Calculated properties

Calculations on gaseous MnCl2 (name: manganese dichloride) with G0W0@ωB97X-D3(BJ)//ωB97X-D3(BJ) (remark: not checked against measurements) yield an EB of occupied level 7 (numbered from the HOMO, degenerate levels grouped) of 13.6 eV, an EB of occupied level 8 (numbered from the HOMO, degenerate levels grouped) of 14.4 eV, an EB of occupied level 9 (numbered from the HOMO, degenerate levels grouped) of 14.6 eV, an EB of occupied level 10 (numbered from the HOMO, degenerate levels grouped) of 15.0 eV and an EB of occupied level 11 (numbered from the HOMO, degenerate levels grouped) of 24.4 eV. With G0W0@ωB97X-D3(BJ)//ωB97X-D3(BJ), we obtain for gaseous CuF(NH2) (name: amidofluorocopper) (remark: not checked against measurements) an EB of occupied level 7 (numbered from the HOMO, degenerate levels grouped) of 12.2 eV, an EB of occupied level 8 (numbered from the HOMO, degenerate levels grouped) of 12.5 eV, an EB of occupied level 9 (numbered from the HOMO, degenerate levels grouped) of 12.6 eV, an EB of occupied level 10 (numbered from the HOMO, degenerate levels grouped) of 12.7 eV, an EB of occupied level 11 (numbered from the HOMO, degenerate levels grouped) of 12.8 eV and an EB of occupied level 12 (numbered from the HOMO, degenerate levels grouped) of 13.2 eV. With G0W0@ωB97X-D3(BJ)//ωB97X-D3(BJ), we obtain for gaseous WCl5(NEt2) (name: pentachloro(diethylamido)tungsten) (remark: not checked against measurements) an EB of occupied level 7 (numbered from the HOMO, degenerate levels grouped) of 12.7 eV, an EB of occupied level 8 (numbered from the HOMO, degenerate levels grouped) of 13.1 eV, an EB of occupied level 9 (numbered from the HOMO, degenerate levels grouped) of 13.3 eV, an EB of occupied level 10 (numbered from the HOMO, degenerate levels grouped) of 13.6 eV, an EB of occupied level 11 (numbered from the HOMO, degenerate levels grouped) of 13.7 eV and an EB of occupied level 12 (numbered from the HOMO, degenerate levels grouped) of 13.9 eV. With G0W0@ωB97X-D3(BJ)//ωB97X-D3(BJ), we obtain for gaseous AsH2(NiPr2) (name: (diisopropylamino)arsine) an EB of occupied level 7 (numbered from the HOMO, degenerate levels grouped) of 13.3 eV, an EB of occupied level 8 (numbered from the HOMO, degenerate levels grouped) of 13.7 eV, an EB of occupied level 9 (numbered from the HOMO, degenerate levels grouped) of 14.1 eV, an EB of occupied level 10 (numbered from the HOMO, degenerate levels grouped) of 14.5 eV, an EB of occupied level 11 (numbered from the HOMO, degenerate levels grouped) of 14.9 eV and an EB of occupied level 12 (numbered from the HOMO, degenerate levels grouped) of 15.5 eV. Calculations on gaseous As(CF3)3 (name: tris(trifluoromethyl)arsine) with G0W0@ωB97X-D3(BJ)//ωB97X-D3(BJ) yield an EB of occupied level 7 (numbered from the HOMO, degenerate levels grouped) of 17.6 eV and an EB of occupied level 8 (numbered from the HOMO, degenerate levels grouped) of 19.9 eV. With G0W0@ωB97X-D3(BJ)//ωB97X-D3(BJ), we obtain for gaseous TiCl2(NEtMe) (name: dichloro(ethylmethylamido)titanium) (remark: not checked against measurements) an EB of occupied level 7 (numbered from the HOMO, degenerate levels grouped) of 12.9 eV, an EB of occupied level 8 (numbered from the HOMO, degenerate levels grouped) of 12.9 eV, an EB of occupied level 9 (numbered from the HOMO, degenerate levels grouped) of 13.1 eV, an EB of occupied level 10 (numbered from the HOMO, degenerate levels grouped) of 13.6 eV, an EB of occupied level 11 (numbered from the HOMO, degenerate levels grouped) of 14.4 eV and an EB of occupied level 12 (numbered from the HOMO, degenerate levels grouped) of 14.6 eV. With G0W0@ωB97X-D3(BJ)//ωB97X-D3(BJ), we obtain for gaseous Se(iPr)Cl (name: chloro(isopropyl)selenium) an EB of occupied level 7 (numbered from the HOMO, degenerate levels grouped) of 14.2 eV, an EB of occupied level 8 (numbered from the HOMO, degenerate levels grouped) of 14.7 eV, an EB of occupied level 9 (numbered from the HOMO, degenerate levels grouped) of 15.6 eV, an EB of occupied level 10 (numbered from the HOMO, degenerate levels grouped) of 16.2 eV and an EB of occupied level 11 (numbered from the HOMO, degenerate levels grouped) of 19.1 eV. With G0W0@ωB97X-D3(BJ)//ωB97X-D3(BJ), we obtain for gaseous ZrCl3(NHtBu) (name: (tert-butylamido)trichlorozirconium) (remark: not checked against measurements) an EB of occupied level 7 (numbered from the HOMO, degenerate levels grouped) of 12.7 eV, an EB of occupied level 8 (numbered from the HOMO, degenerate levels grouped) of 12.9 eV, an EB of occupied level 9 (numbered from the HOMO, degenerate levels grouped) of 13.1 eV, an EB of occupied level 10 (numbered from the HOMO, degenerate levels grouped) of 13.8 eV, an EB of occupied level 11 (numbered from the HOMO, degenerate levels grouped) of 14.4 eV and an EB of occupied level 12 (numbered from the HOMO, degenerate levels grouped) of 14.7 eV.